First-principles data

| Crystal | Space group | Functional | Remark | ΔH_mix relative to NaI (Fm3̄m) and NaF (Fm3̄m) [meV/atom] |
|---|---|---|---|---|
| Na₄IF₃ | Pm3̄m | WC | doubtful: it includes the strain energy of another functional's geometry | 342.8 |